Compound & Symmetry & System & Functional & Remark & Relaxed ΔW_sep per Mn atom (bulk-to-surface E_seg, negative if embrittling) [eV] & Change in relaxed work of separation ΔW_sep/W_sep,0 relative to the pure crystal [%] \\
\hline
Ru & P63/mmc, no. 194 & (0001) cleavage with Mn replacing Ru atoms at the fracture plane, 3.95 Mn atoms/nm² (1 per 4 primitive surface cells), charge-neutral supercell, cleaved between atomic layers 2.13 Å apart & r2SCAN+rVV10 on r2SCAN geometries & the same calculation in r2SCAN missed its lab check; r2SCAN probably overstates the clean faces' magnetism & -0.58 & -5.6 \\